Computed values

| crystal | system | theory | remark | isotropic C-13 hyperfine coupling of the atom with the most spin (charge state -1) [MHz] |
|---|---|---|---|---|
| a Si vacancy near the interface of nitrided SiO2 on the polar faces of 4H-SiC | 0.6 Å into the 4H-SiC from interface 1, the Si face, (0001), of 4H-SiC against nitrided SiO2, at a site bonded to 3 C + 1 N | HSE | one site in one model; a broken-symmetry spin state; this method missed its lab check | 116.0 |